## In2PSb (P-4m2)
PBEsol+D3 results
theoretical bandgap energy: 0.00 eV